{"formula": "Ba₂AgSbO₆", "sg": "I4/m", "case": "+2.4% uniaxial strain along [001], other dimensions held", "xc": "HLE17", "theoretical lowest direct bandgap [eV]": 0.988}